Calculated properties

With HSE, we obtain for ScNaV₂O₇ [C2] (on the lattice of ScAgV2O7) a mean nearest-neighbour (NN) spacing of 1.789 Å and an average nearest-neighbor distance at the 4-coordinate Na site of 2.364 Å.
Calculations on Re₄Fe₂PtPd₃ [P4mm] (on the lattice of Re4Fe2PtNi3) with GGA-PBEsol yield a mean nearest-neighbour (NN) spacing of 2.525 Å and a d_avg (Pd site to first-shell neighbours) of 2.710 Å.
With r²SCAN, we obtain for Y₂Pt₂In [P4/mbm] (+3% biaxial strain in the (001) plane, other dimensions held) a mean nearest-neighbour (NN) spacing of 2.963 Å, a distance from yttrium to the closest atom in its first coordination shell of 2.921 Å and a largest Y–ligand distance in the first coordination shell of 3.018 Å.
Calculations on VNiGe [P-6m2] (+4.5% shear strain between [0001] and [1-100]) with r²SCAN yield a mean nearest-neighbour (NN) spacing of 2.420 Å, a distance from vanadium to the closest atom in its first coordination shell of 2.633 Å and a largest V–ligand distance in the first coordination shell of 2.741 Å.